Calculated properties

1. α-cristobalite SiO2(101) surface with 4.9 single silanol groups per nm², C atom (in C3H7Cl2Si; bonded to 2 H, C and Si) of the adsorbed product of the step O-H* + Si(nPr)Cl3 → O-Si(nPr)Cl2* + HCl, adsorbed at a surface density of 0.61 × 10¹⁴ per cm²: r²SCAN+rVV10 (remark: the product may have lower forms) r(C-H) 1.10 Å, d_C-C 1.54 Å, r(C-Si) 1.84 Å, Δz above the uppermost heavy atom of the adsorbate-free surface 1.9 Å
2. freestanding Hf0.5Zr0.5O2 membrane with (001) faces and 6 cation layers, derived from the monoclinic P21/c polymorph, alternating Hf and Zr planes, 1 × (2 N substituted for 3 O) per 27 Å² cell on each surface: r²SCAN+rVV10 (remark: not checked against measurements) mean bond length in cation plane 1 from the higher-E_vac surface 2.083 Å, mean bond length in cation plane 2 from the higher-E_vac surface 2.110 Å, mean bond length in cation plane 3 from the higher-E_vac surface 2.137 Å, mean bond length in cation plane 4 from the higher-E_vac surface 2.140 Å, mean bond length in cation plane 5 from the higher-E_vac surface 2.129 Å, mean bond length in cation plane 6 from the higher-E_vac surface 2.094 Å
3. amorphous InGaZnO4 (a-InGaZnO4), Zn atom (neighbours O at 1.89, 1.95 and 2.04 Å; H at 1.74 Å; nearest metal Ga at 3.02 Å; 1.74 Å from the defect) at an O vacancy holding one H (charge -1; as H on metal; the missing O was bonded to 1 In and 2 Zn; nearest metals Zn at 1.9 Å, In at 2.2 Å, Zn at 2.4 Å, Ga at 3.0 Å and Zn at 3.5 Å): r²SCAN ΔSCF (remark: not checked against measurements; a learned potential made the glass; metals trap two of the electrons, and in HSE06 such forms are almost never as stable as charge +1; without the cell's charged background, about 0.2 eV higher per unit of positive charge) zinc 2p core-level binding energy minus its mean value in the film without defects 0.20 eV
4. gas-phase reaction SePh2 → SePh + Ph: a collision-limit estimate on ωB97M(2)//PBE0-D3(BJ) (remark: not checked against measurements) log₁₀ of the upper-bound high-pressure-limit rate coefficient in s⁻¹ at 200 °C -15.6, log₁₀ of the upper-bound high-pressure-limit rate coefficient in s⁻¹ at 300 °C -9.5, log₁₀ of the upper-bound high-pressure-limit rate coefficient in s⁻¹ at 400 °C -5.2